{"compound": "Cu", "space_group": "Fm3̄m", "system": "Mg_Cu–Cl_Cu defect pair, 108-site supercell, 2.51 Å apart, on lattice sites 2.53 Å apart, sharing 4 host neighbours", "method": "DFT-r2SCAN", "change in relaxation volume upon pair formation [Å3]": 0.7, "largest shift in position of any host atom [angstrom]": 0.16, "Bader charge on Mg [e]": 1.54, "minimum Mg-Cu distance [angstrom]": 2.57, "off-center displacement of Mg [angstrom]": 0.01, "Bader charge on Cl [e]": -0.68}
{"compound": "Al", "space_group": "Fm-3m", "system": "Ti-P pair (Ti on Al's site and P on Al's site), 108-site supercell, 4.66 Å apart, on lattice sites 4.88 Å apart, sharing 2 host neighbours", "method": "DFT-r2SCAN", "change in relaxation volume upon pair formation [Å3]": 0.8, "largest shift in position of any host atom [angstrom]": 0.04, "Bader charge on Ti [e]": 0.92, "minimum Ti-Al distance [angstrom]": 2.79, "off-center displacement of Ti [angstrom]": 0.03, "Bader charge on P [e]": -1.95}
{"compound": "NiAl", "space_group": "Pm-3m", "system": "N-O pair (N off-centre on a vacant Ni site and O off-centre on a vacant Ni site), CsCl type structure, 108-site supercell, 2.43 Å apart, on lattice sites 2.86 Å apart, sharing 2 host neighbours, N beside 1 Ni and 4 Al, O beside 4 Al", "method": "DFT-r2SCAN", "change in relaxation volume upon pair formation [Å3]": -0.5, "largest shift in position of any host atom [angstrom]": 0.38, "Bader charge on N [e]": -2.21, "minimum N-Ni distance [angstrom]": 1.86, "off-center displacement of N [angstrom]": 1.39, "Bader charge on O [e]": -1.76}
{"compound": "Ir", "space_group": "Fm3̄m", "system": "defect pair of titanium and off-center oxygen, each replacing one iridium atom,, 108-site supercell, 4.56 Å apart, on lattice sites 3.85 Å apart, sharing no host neighbours, O beside 3 Ir", "method": "DFT-r2SCAN", "change in relaxation volume upon pair formation [Å3]": 0.2, "largest shift in position of any host atom [angstrom]": 0.11, "Bader charge on Ti [e]": 1.58, "minimum Ti-Ir distance [angstrom]": 2.69, "off-center displacement of Ti [angstrom]": 0.02, "Bader charge on O [e]": -0.79}
{"compound": "Ag", "space_group": "Fm3̄m", "system": "In_Ag–Pd_Ag defect pair, 108-site supercell, 5.04 Å apart, on lattice sites 5.03 Å apart, sharing 2 host neighbours", "method": "DFT-r2SCAN", "change in relaxation volume upon pair formation [Å3]": 0.4, "largest shift in position of any host atom [angstrom]": 0.04, "Bader charge on In [e]": 0.47, "minimum In-Ag distance [angstrom]": 2.92, "off-center displacement of In [angstrom]": 0.00, "Bader charge on Pd [e]": -0.24}
{"compound": "Ru", "space_group": "P6₃/mmc", "system": "pair of carbon interstitials, 96-site supercell, 2.75 Å apart, sharing 2 host neighbours, each C beside 6 Ru", "method": "DFT-r2SCAN", "change in relaxation volume upon pair formation [Å3]": -0.1, "largest shift in position of any host atom [angstrom]": 0.17, "Bader charge on C [e]": -0.82, "minimum C-Ru distance [angstrom]": 1.98}
{"compound": "Rh", "space_group": "Fm3̄m", "system": "N-O interstitial pair, 108-site supercell, 2.30 Å apart, sharing 1 host neighbour, N beside 4 Rh, O beside 4 Rh", "method": "DFT-r2SCAN", "change in relaxation volume upon pair formation [Å3]": 1.6, "largest shift in position of any host atom [angstrom]": 0.37, "Bader charge on N [e]": -0.81, "minimum N-Rh distance [angstrom]": 1.85, "Bader charge on O [e]": -0.84, "minimum O-Rh distance [angstrom]": 1.86}
{"compound": "Mo", "space_group": "Im3̄m", "system": "N-O interstitial pair, 108-site supercell, 2.86 Å apart, sharing 1 host neighbour, N beside 6 Mo, O beside 5 Mo", "method": "DFT-r2SCAN", "change in relaxation volume upon pair formation [Å3]": -0.4, "largest shift in position of any host atom [angstrom]": 0.41, "Bader charge on N [e]": -1.50, "minimum N-Mo distance [angstrom]": 1.96, "Bader charge on O [e]": -1.26, "minimum O-Mo distance [angstrom]": 1.96}